Task: estimate the DFT (PBEsol) result for cubic LiAgZnIn (No. 216) (remark: without LO-TO splitting).
Answer: highest-frequency Γ mode without LO–TO splitting 310 cm^-1

Task: estimate the DFT (r2SCAN) result for Ta3ZrW2 (P4/mmm) (on the lattice of Ta3NbW2).
Answer: average nearest-neighbour interatomic distance 2.772 Å and mean distance between the zirconium site and the 8 closest atoms 2.943 Å